| Formula | Case | Theory | Remark | Energy of the uncleaved crystal above the bulk monoclinic phase (space group P21/c) [meV per cation] |
|---|---|---|---|---|
| polar o-phase (Pca21) Hf0.5Zr0.5O2 (001) film with 3 layers of metal ions and vacuum on both sides | 1 O²⁻ per 53 Å² in excess on the positive surface with an equal deficit on the negative surface, 1×2 cell, Hf and Zr occupying alternate planes, polar along c | r2SCAN on r2SCAN+rVV10 geometries | not checked against measurements | 55.3 |
| nonpolar o-phase (Pbcn) ZrO2 (100) film with 6 layers of metal ions and vacuum on both sides | planes indexed using lattice constants 5.0, 5.6, 5.2 Å, surface oxygen replaced by NH, 1 on each face of the 29 Å² cell | r2SCAN on r2SCAN+rVV10 geometries | not checked against measurements | 125.9 |
| a free-standing (111) film of 5 cation layers cut from rhombohedral (R3) HfO2 | indexed on a 5.1 × 5.1 × 5.1 Å cell, with 2 × (O replaced by 2 F) on each face per 44 Å² cell, faces named by its polarization as cut | one-shot HSE06 on r2SCAN+rVV10 orbitals and geometries | not checked against measurements | 211.0 |